{"compound": "hydroxylated α-Al2O3(0001), with 15.3 bridging OH per nm²", "system": "O atom (in C4H10AlO2; bonded to C and Al; one of 2 alike) of the adsorbed product of the step O-AlMe(OiPr)* + H2O2 → O-Al(OMe)(OiPr)* + H2O (earlier: AlMe2(OiPr) monomer binds at O-H and loses Me as CH4), coverage 0.73 per nm²", "method": "r²SCAN on r²SCAN+rVV10 geometries", "remark": "the product may have lower forms", "Bader charge of O (ground state) [e]": -1.39, "Bader charge of O (with the core hole, counting its charge) [e]": -0.76, "adsorbate's gain of Bader electrons with the core hole (which overstates the charge transfer)": 0.11}
{"compound": "reaction H2* → 2 H* on Al/Sc-terminated Al3Sc(111) precovered with 16.4 Al per nm²", "system": "supercell area of 1.16 nm²", "method": "RPBE//rev-vdW-DF2", "remark": "it binds differently on the clean surface", "energy of the transition state less that on the clean surface, both relative to the gas [eV]": 0.51}
{"compound": "amorphous In-Ga-Zn-O (In:Ga:Zn = 2:3:1)", "system": "Ga atom (bonded to 4 O; 3.82 Å from the defect) at interstitial H (charge -1; as H on metal; nearest metals Zn at 1.6 Å, Zn at 1.8 Å, In at 2.6 Å, Ga at 3.1 Å and Ga at 3.4 Å)", "method": "HSE06 on r²SCAN geometries", "remark": "such values missed their lab check; a learned potential made the glass; usually not the lowest form at this charge; includes a lasting rearrangement of the glass", "quadrupole coupling C_Q of ⁷¹Ga [MHz]": -8.3}
{"compound": "bare Mo(110)", "system": "band of the rock of CH2 bonded to two Mo and N (mixed with the twist of CH2 bonded to two Mo and N; one mode per cell) at the reacting site after the step NMe2* → MeN=CH2* + H* (earlier: NMe2 is adsorbed alone), 1.1 nm² cell", "method": "r²SCAN+rVV10", "remark": "such values missed their lab check in r2SCAN+rVV10; the product may have lower forms", "harmonic wavenumber [cm-1]": 594, "harmonic wavenumber with D in place of H [cm-1]": 427}
{"compound": "gaseous MoCl5 in the saturated vapor over solid Mo2Cl10", "system": "molecular crystal, SG P21/c, 4 f.u./primitive cell", "method": "rev-vdW-DF2", "remark": "this method missed its lab check on differences between like compounds; melting and decomposition are ignored; the crystal's vibrations may need more k-points; the crystal's electronic state is unsure; this functional's sublimation energies depend on the pseudopotentials", "mole fraction (at the temperature where the vapor pressure is 1 Torr)": 1}
{"compound": "an isolated pair of neutral Re and Tl atoms", "system": "lowest electronic state found, relative to the separate atoms", "method": "scalar-relativistic r²SCAN", "remark": "not checked against measurements", "interaction energy (0.45 Å apart) [eV]": 7973.9, "interaction energy (0.5 Å apart) [eV]": 5541.8, "interaction energy (0.6 Å apart) [eV]": 2857.0, "interaction energy (0.7 Å apart) [eV]": 1590.3, "interaction energy (0.8 Å apart) [eV]": 924.8, "interaction energy (0.9 Å apart) [eV]": 556.6}
{"compound": "Si-doped 2H-MoSe2 (P63/mmc) with 2.08% of Se sites substituted (6.7×10²⁰ cm⁻³)", "system": "bulk layered phase, periodic dopants (q = 0), cell fixed to the undoped r2SCAN+rVV10 lattice", "method": "r²SCAN+rVV10", "remark": "not checked against measurements", "mean linear lattice strain if the cell were freed [%]": 0.017, "lattice strain along c if the cell were freed [%]": -0.483, "lattice strain perpendicular to c if the cell were freed [%]": 0.268, "linear lattice strain per dopant density [Å³]": 0.26, "calculated change in the band gap from the dopants' lattice strain alone [eV]": -0.029}
{"compound": "the reaction RuCp2* → Ru(Cp)* + (Cp)* on Ru(10-11)", "method": "optB88-vdW//rev-vdW-DF2", "remark": "the same calculation in rev-vdW-DF2 missed its lab check; the saddle is mainly another motion than the bond's breaking", "energy of the transition state relative to the gas-phase reactant [eV]": -0.03}
{"compound": "CH2CCHCC* on Al/Cu-terminated η2-CuAl(001), Miller indices in the b < c < a setting", "method": "rev-vdW-DF2", "shortest bond from adsorbate C to surface Al [Å]": 1.99, "longest C-C bond length within the adsorbate [Å]": 1.46, "C-H bond length within the adsorbate [Å]": 1.10}
{"compound": "the aqueous cleavage of the Si-O bond of Si(CH2Cl)(CH3)2-OSiH3 (a cluster model of a silylated oxide or low-k film) by water (helped by H3PO4)", "system": "3 further explicit waters, etchant at 1 mol/L, direct path with no adduct", "method": "ωB97M-V/C-PCM//B3LYP-D4", "remark": "this method missed its lab check", "Gibbs energy barrier at 25 °C (largest rise from the reactants or any minimum reached first) [kJ/mol]": 118.5, "log10 of the Eyring rate per bond in s⁻¹ (25 °C, 1 mol/L of etchant)": -8.0}
{"compound": "zinc-blende GeSi", "space_group": "F-43m, No. 216", "system": "substitutional cadmium on the silicon site (CdSi), modeled as ordered, q = -2 defects at 1E20/cm³, 300 K, single-mode relaxation-time approximation, no phonon scattering by electrons or holes", "method": "r²SCAN + T-matrix and Boltzmann transport", "remark": "this method missed its lab check on dopants that give free carriers; the real, disordered material conducts heat much less well", "phonon frequency (below which 50% of the heat is carried) [THz]": 1.4, "phonon mean free path (below which 50% of the heat is carried) [nm]": 350}
{"compound": "bare SrO-terminated tetragonal SrTiO3(001) after adsorption of 14.9 HCl per nm²", "system": "reaction HCl(g) → HCl(surface, split or whole), 1.21 nm² supercell", "method": "RPBE//r²SCAN+rVV10", "remark": "not checked against measurements; a lower structure may exist; a rebuilt layer, which a real surface needn't reach", "mean reaction energy (from zero up to this coverage) [eV]": -1.11, "mean reaction energy (from 9.9 per nm² up to this coverage) [eV]": -0.46}
{"compound": "gas-phase dissociation Hf(GeH3)(NMe2)3 → Hf(NMe2)3 + GeH3", "method": "ωB97M-V//ωB97X-D3(BJ)", "remark": "not checked against measurements", "bond dissociation energy at 0 K [eV]": 3.19}
{"compound": "α-quartz O2Si", "system": "sulfur-vacancy pair (SO–VO), charge +1, spin 1/2, about C1 symmetry, nucleus: O with 2 Si at 1.61 Å, 4.64 Å from the atom with the most spin", "method": "DD-PBE0 on HSE06 geometries", "remark": "this charge is never the stable one", "isotropic ¹⁷O hyperfine coupling a [MHz]": -12.4, "axial ¹⁷O hyperfine coupling b (A∥ = a + 2b) [MHz]": -1.21, "quadrupole coupling eQVzz/h of ¹⁷O [MHz]": -5.49, "net spin on the atom (in its Voronoi cell) [electrons]": 0.009}
{"compound": "polar orthorhombic (space group No. 29) Hf0.5Zr0.5O2 co-substituted with Ga (3.12% of cation sites) and Sc (3.12% of cation sites) plus compensating O-site vacancies (1.56% of O sites)", "system": "unstressed, one Hf15Zr15GaScO63 special quasi-random structure, single-domain, long axis labelled 1, positive 3 along the polarization relative to the fluorite parent phase", "method": "r²SCAN+rVV10", "remark": "not checked against measurements", "elastic constant C11 [GPa]": 365, "elastic constant C22 [GPa]": 394, "elastic constant C33 [GPa]": 393, "elastic constant C23 [GPa]": 131, "elastic constant C13 [GPa]": 111, "elastic constant C12 [GPa]": 146}
{"compound": "AlOs", "space_group": "Pm-3m, No. 221", "system": "self-supporting film (orientation (110), thickness 2.33 nm), 11-layer slab", "method": "RPBE on rescaled r²SCAN geometries", "remark": "not checked against measurements", "excess energy over the bulk crystal (0 K) [eV/atom]": 0.165, "excess energy per nominal surface area (0 K) [J/m²]": 2.24}
{"compound": "4H-SiC", "space_group": "P63mc", "system": "Sc on Si's site next to Sc on Si's site, 4H polytype, charge -1, spin 1/2, on the quasi-cubic site of Si and the quasi-cubic site of Si, about C1 symmetry, nucleus: Sc with 4 C at 2.09 to 2.14 Å, part of the defect, 2.09 Å from the atom with the most spin", "method": "HSE06", "remark": "not checked against measurements", "quadrupole coupling eQVzz/h of ⁴⁵Sc [MHz]": -12.8, "field-gradient asymmetry η": 0.63}
{"compound": "Ru(acac)2 adsorbed on Al-terminated RuAl(100) precovered with 7.4 Al per nm²", "system": "1.61 nm² cell, acac: acetylacetonate", "method": "optB88-vdW//rev-vdW-DF2", "remark": "the same calculation in rev-vdW-DF2 missed its lab check on clean surfaces; it binds differently on the clean surface", "change in adsorption energy from the clean surface (positive if weaker) [eV]": 0.04}
{"compound": "amorphous In-Ga-Zn-O (In:Ga:Zn = 3:1:1)", "system": "O atom (bonded to 2 In and 2 Zn; 3.13 Å from the defect) at an O vacancy (charge 0; the missing O was bonded to 3 In and 1 Zn; nearest metals In at 2.0 Å, In at 2.1 Å, Zn at 2.5 Å, In at 2.7 Å and Zn at 2.9 Å)", "method": "r2SCAN", "remark": "such values missed their lab check; a learned potential made the glass; it may ionize in a larger cell", "quadrupole coupling C_Q of ¹⁷O [MHz]": -2.37, "field-gradient asymmetry η": 0.65}
{"compound": "the reaction H2* → 2 H* on Ir(211) precovered with 9.1 O per nm²", "system": "1.09 nm² cell", "method": "r²SCAN+rVV10//rev-vdW-DF2", "remark": "the same calculation in rev-vdW-DF2 missed its lab check on clean surfaces' barriers; a pose with a barely broken bond is lower; an adsorbed state may be short-lived; the layer has a lower arrangement that the search missed; the search may have missed a lower arrangement of the layer; the saddle is mainly another motion than the bond's breaking; the top lies below the separated reactants or products", "activation barrier from the adsorbed reactant [eV]": -0.06}
{"compound": "F at an interstitial site in amorphous In-Ga-Zn oxide (In:Ga:Zn = 2:1:3 at. ratio)", "system": "averaged over sites", "method": "DD-PBE0 + transition-state theory with r²SCAN prefactors", "remark": "a learned potential made the glass; not checked against measurements; a lower hop is often missed; one hop doesn't show how mobile it is", "log10 of the lowest-barrier hop's rate per second (charge -1, F moves to another place, at 100 °C)": 0.3, "log10 of the lowest-barrier hop's rate per second (charge -1, F moves to another place, at 250 °C)": 3.9, "log10 of the lowest-barrier hop's rate per second (charge -1, F moves to another place, at 400 °C)": 5.9}
{"compound": "Al(CH3CH(CH2)CH3)(Cp)* → Al(CH3CH(CH2)CH3)* + (Cp)* at the Al-terminated Ni2Al3(10-11) surface", "method": "RPBE//rev-vdW-DF2", "remark": "this method puts whole depositions too far uphill", "reaction energy (each species adsorbed separately) [eV]": -1.17}
{"compound": "oxygen interstitial in a-InGaZnO4", "system": "at a site where it rests at charge 0 as a peroxide ion, with O bonded to Ga at 1.98 Å, Zn at 2.23 Å, In at 2.25 Å, and O bonded to Ga at 1.97 Å, Zn at 2.43 Å", "method": "DD-PBE0", "remark": "a learned potential made the glass; not checked against measurements, and a related check on crystals missed; a single hole may be bound too weakly; one site in one model", "effective correlation energy U [eV]": -0.23}
{"compound": "F-terminated m-ZrO2(-111) (18.0 F nm⁻²)", "system": "reaction Zr* + 4 F* + Hacnac(g) → Zr vacancy + ZrF3(acnac)(g) + HF(g) (acnac = 4-iminopent-2-en-2-olate) at a top Zr atom (originally bonded to 6 F; already out on the surface, 6.4 Å from its lattice site), 1.33 nm² supercell with the surface rebuilt", "method": "HSE06-D3(BJ)//r²SCAN+rVV10", "remark": "r2SCAN+rVV10 missed its lab check on which materials etch; the surface has many rebuilt forms, and lower ones may exist; the surface is metastable, as it has a lower form", "overall reaction energy per atom removed [eV]": 2.29}
{"compound": "hydroxylated m-HfO2(-111) slab with 2.3 singly coordinated and 2.3 bridge-bonded OH groups per nm² of surface", "system": "surface O atom (bonded to 3 Hf, and to W of the adsorbate; 1.0 Å below the adsorbate-free surface's top heavy atom) beside intact adsorbed W(NtBu)2(NMe2)2, surface coverage 0.57 nm⁻²", "method": "HSE06 ΔSCF on r²SCAN+rVV10 geometries", "remark": "its lab check passed, but had no case like this; at best metastable, as a reacted form is lower", "core-level O 1s binding energy (from the vacuum level of the adsorbate-free surface, calibrated to one measured line) [eV]": 535.21, "core-level O 1s binding-energy shift (relative to the substrate's own line) [eV]": 0.01}
{"compound": "MgO", "space_group": "Fm-3m", "system": "Au on Mg's site, net spin 0 μB at charge +3 and 1 μB at charge +2", "method": "DD-r²SCAN", "transition level above valence band (+3/+2) [eV]": 1.61, "transition level below conduction band (+3/+2) [eV]": 7.01}
{"compound": "Mo3Si", "space_group": "Pm-3n, No. 223", "system": "Cr3Si-type crystal, [110] tensile test, cell otherwise free to relax", "method": "r2SCAN", "transverse strain (perpendicular to the load and to [001], at 1% tensile strain) [%]": -0.4, "transverse strain (perpendicular to the load and to [001], at 2.5% tensile strain) [%]": -0.9, "transverse strain (perpendicular to the load and to [001], at 5% tensile strain) [%]": -1.8, "transverse strain (perpendicular to the load and to [001], at 7.5% tensile strain) [%]": -2.6, "transverse strain (perpendicular to the load and to [001], at 10% tensile strain) [%]": -3.4, "transverse strain (perpendicular to the load and to [001], at 12.5% tensile strain) [%]": -4.1}
{"compound": "rhombohedral AlLaO3", "space_group": "R-3c, No. 167", "system": "substitutional ruthenium on the lanthanum site (RuLa)", "method": "HSE06", "remark": "less sure for a partly filled d or f shell; r2SCAN misplaces the host's 4f levels; the host's gap may be too narrow", "transition level above valence band (-1/-2) [eV]": 3.79, "transition level below conduction band (-1/-2) [eV]": 1.68, "transition level above valence band (-2/-3) [eV]": 5.13, "transition level below conduction band (-2/-3) [eV]": 0.34}
{"compound": "gas-phase dissociative electron attachment e⁻ + TeCl(NEt2) → Te(NEt2) + Cl⁻", "method": "CCSD(T)//ωB97X-D3(BJ)", "remark": "not checked against measurements", "thermochemical threshold energy at 0 K [eV]": -0.81}
{"compound": "monoclinic HfO2(001) between Ti3AlC(001) electrodes", "system": "added Si atom (bonded to 4 O at 1.63 to 1.67 Å; 2.9 Å into the monoclinic HfO2(001) from the electrode's outer plane) at Si on Hf's site (2.9 Å into the monoclinic HfO2(001) from the electrode's outer plane) in a stack", "method": "r2SCAN", "remark": "one small model of the interface; the stack's own moments are left out", "Bader charge of Si (ground state) [e]": 3.31, "gain of electrons on the atom with a core hole (in the bands within about 1 eV of the Fermi level)": 0.05}
{"compound": "cristobalite-like GeSe2", "space_group": "I-42d, No. 122", "system": "phosphorus interstitial defect (P_i)", "method": "HSE06", "remark": "the guest may have taken a host atom's site", "distance from the P atom to its nearest neighbour, Se (charge +1) [Å]": 2.24}
{"compound": "zinc-blende GaP", "system": "sulfur-vacancy pair (SP–VGa), charge 0, spin 1, about C3v symmetry, nucleus: P with 4 Ga at 2.36 to 2.37 Å, 3.91 Å from the atom with the most spin, mean of 3 alike", "method": "HSE06", "net spin on the atom (in its Voronoi cell) [electrons]": 0.030, "net s spin on the atom (in its PAW sphere) [electrons]": 0.001, "net p spin on the atom (in its PAW sphere) [electrons]": 0.019}